Simulation summary

BaCuB2O5 in No. 5, neutral H at an interstitial site (H_{i}), 27-atom supercell, referenced to the pure elements
functional: PBE+D3
remark: doubtful: it includes the strain energy of another functional's geometry
formation energy: -0.36 eV

pyrochlore indium germanate, neutral Cu at an interstitial site (Cu_{i}), 44-atom supercell, referenced to the pure elements
functional: r2SCAN+D3(BJ)
formation energy: 4.57 eV